Simulation summary

Sc2CuGe2 (C2/m), (010) surface, 4.0 Å film by GGA-PBEsol => E$_{vac}$ − E$_F$ 3.99 eV
Nb2VAu (P4/mmm), (110) surface, 6.8 Å film by MGGAC => E$_{vac}$ − E$_F$ 4.48 eV
NiCu$_4$ (I4/mmm, #139), (101) facet, 9.9 Å film by vdW-DF-cx => E$_{vac}$ − E$_F$ 4.41 eV
Cd$_5$HgO$_6$ (C2/m, #12), (010) facet, 10.0 Å film by GGA-PBEsol => E$_{vac}$ − E$_F$ 4.89 eV